Ag₄In₃ (#139) | r2SCAN | net magnetic moment 0.00 μB/atom
RbK₆Mo₃O₁₃ (100) surface (#2), on: anion | r²SCAN+U | adsorption energy of H on an anion -2.80 eV
KSr₂ThRhZn₃ (#156) | r2SCAN | formation energy -0.33 eV/atom
Fe2Co3Ga (P-3m1), (10-12) surface | r2SCAN | surface energy 2.39 J/m2
Y₄Pa₃As₇ (001) surface (#139), slab: large | RPBE | adsorption energy of H by RPBE 0.74 eV | adsorption energy of CO by RPBE -0.40 eV | adsorption energy of H less that of CO by RPBE 1.13 eV
Mg₃AsN (#63) | r2SCAN | volume 15.4 Å³/atom
AuTaO₄ (#13) | HSE06 | calculated band gap 2.45 eV
ZnSeO₃ (#61) | r2SCAN | bulk modulus 57 GPa